At the r2SCAN+rVV10 with HSE06 band edges level, the NbO(100) [Pm-3m]/Zn2SnO4(001) [Imma] [spinel (100)] interface (remark: this method failed a lab check: a barrier's change between two metals on one substrate) shows an electron barrier height of -0.575 eV and a hole barrier height of 3.39 eV.
According to r2SCAN+rVV10 with HSE06 band edges, the 1L HfS2/VTe2 interface (remark: this method failed a lab check: a barrier's change between two contacts, against spectra) has an electron barrier height of 0.274 eV and a hole barrier height of 1.78 eV.
At the r2SCAN+rVV10 with HSE06 band edges level, the 1L MoTe2/HfTe2 interface (remark: this method failed a lab check: a barrier's change between two contacts, against spectra) shows an electron barrier height of 1.07 eV and a hole barrier height of 0.304 eV.
At the r2SCAN+rVV10 with HSE06 band edges level, the Pd(111) [Fm-3m]/CdAs2(100) [I4122] interface, fit 2 (remark: this method failed a lab check: a barrier's change between two metals on one substrate) shows an electron barrier height of 0.0942 eV and a hole barrier height of 0.815 eV.
At the r2SCAN+rVV10 with HSE06 band edges level, the TaSb2(001) [C2/m]/MgGeN2(010) [Pna21] interface (remark: this method failed a lab check: a barrier's change between two metals on one substrate) shows an electron barrier height of 1.61 eV and a hole barrier height of 2.56 eV.
According to r2SCAN+rVV10 with HSE06 band edges, Ni(111) on WO3(001) (monoclinic tungsten trioxide structure) has an electron barrier height of 0.206 eV.
According to r2SCAN with HSE06 band edges, AlSb(110) with a C49-TiSi2 overlayer (remark: this method failed a lab check: a barrier's change between two contacts on one III–V crystal; this method failed a lab check: a barrier's change between two nitrides or other such compounds on Si or Ge) has an electron barrier height of 0.759 eV and a hole barrier height of 0.812 eV.
According to r2SCAN+rVV10 with HSE06 band edges, the Au(111) [Fm-3m]/BaSe3(001) [P-421m] interface, fit 2 (remark: this method failed a lab check: a barrier's change between two metals on one substrate) has an electron barrier height of 0.629 eV and a hole barrier height of 1.23 eV.
According to r2SCAN with HSE06 band edges, AlP(001) with a Mo3Si overlayer (remark: this method failed a lab check: a barrier's change between two contacts on one III–V crystal; this method failed a lab check: a barrier's change between two nitrides or other such compounds on Si or Ge) has an electron barrier height of 0.652 eV and a hole barrier height of 1.61 eV.
According to r2SCAN with HSE06 band edges, SiGe(110) with a Pt3Si overlayer has an electron barrier height of 0.818 eV and a hole barrier height of 0.217 eV.
At the r2SCAN with HSE06 band edges level, Ge(111) with a HfSi2 overlayer shows an electron barrier height of 0.544 eV and a hole barrier height of 0.108 eV.
At the r2SCAN+rVV10 with HSE06 band edges level, I41md NbP(001) on Fdd2 Ag2O3(010) (remark: this method failed a lab check: a barrier's change between two metals on one substrate) shows an electron barrier height of 0.347 eV and a hole barrier height of 1.35 eV.
According to r2SCAN+rVV10 with HSE06 band edges, the CrB(010) [Cmcm]/BaF2(111) [Fm-3m] interface (remark: this method failed a lab check: a barrier's change between two metals on one substrate) has an electron barrier height of 2.13 eV and a hole barrier height of 6.70 eV.
At the r2SCAN+rVV10 with HSE06 band edges level, the LuPd(110) [Pm-3m]/TlBr(110) [Pm-3m] interface (remark: this method failed a lab check: a barrier's change between two metals on one substrate) shows an electron barrier height of -0.364 eV and a hole barrier height of 2.21 eV.
According to r2SCAN with hybrid band edges, amorphous Zr0.9Sc0.1O1.95 on GaN (remark: a learned potential made the glass; this method failed a lab check: barrier for electrons) has a conduction band offset (Zr0.9Sc0.1O1.95 relative to GaN) of 1.32 eV.
According to r2SCAN+rVV10 with HSE06 band edges, the Ba3SnO(110) [Pm-3m]/As2Se3(010) [P21/c] interface (remark: this method failed a lab check: a barrier's change between two metals on one substrate) has an electron barrier height of 0.845 eV and a hole barrier height of 1.12 eV.
According to r2SCAN with HSE06 band edges, Lu3Si5 on CdZnTe2(110) (remark: this method failed a lab check: a barrier's change between two contacts on one III–V crystal; this method failed a lab check: a barrier's change between two nitrides or other such compounds on Si or Ge) has an electron barrier height of 0.614 eV and a hole barrier height of 0.863 eV.
At the r2SCAN+rVV10 with HSE06 band edges level, the NbSe2(0001) [P63/mmc]/CaZn2P2(0001) [P-3m1] interface (remark: this method failed a lab check: a barrier's change between two metals on one substrate) shows an electron barrier height of 1.47 eV and a hole barrier height of 0.0227 eV.
At the r2SCAN+rVV10 with HSE06 band edges level, P-3m1 PtSe2(0001) on C2/c Nb2O5(100), fit 2 (remark: this method failed a lab check: a barrier's change between two metals on one substrate) shows an electron barrier height of 0.447 eV and a hole barrier height of 3.66 eV.
At the r2SCAN+rVV10 with HSE06 band edges level, the TiN(100) [Fm-3m]/Cs2PbCl6(100) [Fm-3m] interface (remark: this method failed a lab check: a barrier's change between two metals on one substrate) shows an electron barrier height of 0.541 eV and a hole barrier height of 1.88 eV.
According to r2SCAN+rVV10 with HSE06 band edges, Fm-3m Co(110) on F-43m CdSe(110) (remark: this method failed a lab check: a barrier's change between two metals on one substrate) has an electron barrier height of -0.298 eV and a hole barrier height of 1.69 eV.
According to r2SCAN+rVV10 with HSE06 band edges, the V(100) [Im-3m]/CsPbF3(100) [Pm-3m] interface (remark: this method failed a lab check: a barrier's change between two metals on one substrate) has an electron barrier height of 1.36 eV and a hole barrier height of 1.41 eV.
According to r2SCAN+rVV10 with HSE06 band edges, the ZrSi2(010) [Cmcm]/CaGe2O5(10-1) [P-1] interface, fit 3 (remark: this method failed a lab check: a barrier's change between two metals on one substrate) has an electron barrier height of 1.42 eV and a hole barrier height of 3.25 eV.
At the r2SCAN+rVV10 with HSE06 band edges level, P213 CoSi(111) on P-3m1 SrZn2P2(0001) (remark: this method failed a lab check: a barrier's change between two metals on one substrate) shows an electron barrier height of 0.725 eV and a hole barrier height of 0.720 eV.
At the r2SCAN+rVV10 with HSE06 band edges level, the Ti5Se4(100) [I4/m]/Cu3TaTe4(110) [P-43m] interface (remark: this method failed a lab check: a barrier's change between two metals on one substrate) shows an electron barrier height of 0.829 eV and a hole barrier height of 0.804 eV.
At the r2SCAN+rVV10 with HSE06 band edges level, R-3m Bi(01-12) on Cmcm CaSO4(001) (remark: this method failed a lab check: a barrier's change between two metals on one substrate) shows an electron barrier height of 3.61 eV and a hole barrier height of 4.61 eV.
According to r2SCAN+rVV10 with HSE06 band edges, the Al(100) [Fm-3m]/Nd2O2Se(01-11) [P-3m1] interface (remark: this method failed a lab check: a barrier's change between two metals on one substrate; 4f levels left out) has an electron barrier height of 0.761 eV and a hole barrier height of 2.22 eV.
According to r2SCAN+rVV10 with HSE06 band edges, P63/mmc Mg(0001) on Fm-3m Na2Se(111) (remark: this method failed a lab check: a barrier's change between two metals on one substrate) has an electron barrier height of 1.02 eV and a hole barrier height of 1.93 eV.
At the r2SCAN+rVV10 with HSE06 band edges level, the Au(111) [Fm-3m]/K2SiF6(111) [Fm-3m] interface (remark: this method failed a lab check: a barrier's change between two metals on one substrate) shows an electron barrier height of 5.38 eV and a hole barrier height of 4.82 eV.
According to r2SCAN+rVV10 with HSE06 band edges, Pm-3n Nb3Ge(110) on Ima2 Ca2Ga2O5(010) (remark: this method failed a lab check: a barrier's change between two metals on one substrate) has an electron barrier height of 1.09 eV and a hole barrier height of 2.92 eV.
At the r2SCAN+rVV10 with HSE06 band edges level, the TiW(100) [Fd-3m] [bcc (100)]/SrO(100) [Fm-3m] interface (remark: this method failed a lab check: a barrier's change between two metals on one substrate) shows an electron barrier height of 0.406 eV and a hole barrier height of 4.37 eV.
According to r2SCAN+rVV10 with HSE06 band edges, the Ag(111) [Fm-3m]/ScTaO4(110) [P2/c] interface, fit 2 (remark: this method failed a lab check: a barrier's change between two metals on one substrate) has an electron barrier height of 1.89 eV and a hole barrier height of 3.91 eV.